| Formula | Space group | Functional | Energy separation ΔE to the next valence band [eV] |
|---|---|---|---|
| YCuSe₂ | P1, triclinic | r²SCAN | 0.17 |
| SrGeN₂ | Pbca, orthorhombic | r²SCAN | 0.00 |
| Mg₂ZnSnF₈ | Cmmm, orthorhombic | r²SCAN | 2.69 |
| YSb3Te6 | P21/m | r²SCAN+rVV10 | 0.23 |
| Cs₃GaO₃ | C2/m, monoclinic | r²SCAN | 0.00 |
| CdAl2Se2S2 | C2 | r²SCAN | 0.09 |
| Sn(HF₂)F₃ | C2/c, monoclinic | r²SCAN+rVV10 | 0.00 |
| SbPF₆ | Pm, monoclinic | r²SCAN+rVV10 | 0.55 |
| Ag2CdO4 | I41/amd | r²SCAN | 0.00 |
| Nd₂Te₃ | Pnma, orthorhombic | r²SCAN+rVV10 | 0.26 |
| RbK₃Ag₂As₂ | Pm, monoclinic | r²SCAN+rVV10 | 0.23 |
| C₁₆H₈S₃ | Pmn2₁, orthorhombic | r²SCAN+rVV10 | 0.00 |